DFT results

orthorhombic HfO2 in Pca21, O_{i}-Si_{Hf} associate, q = +2, 3-coordinate O site, point group C1
functional: RPBE at r²SCAN's lattice
mean Si–O distance (defect Si to 3 O neighbours): 1.685 angstrom
O–O distance, 2nd shortest at the defect: 1.510 angstrom
minimum O-O bond distance at the defect site: 1.473 angstrom